First-principles data

crystal, theory, remark, effective work function [eV]
Pt3Ir on amorphous HfO2, r²SCAN, a learned potential made the glass; this method failed a lab check: effective work function on HfO₂, 4.995
"crystalline NbTaN₂/amorphous Al₂O₃, with 4.5 O/nm² at the interface", r²SCAN, a learned potential made the glass; this method failed its lab check, 5.093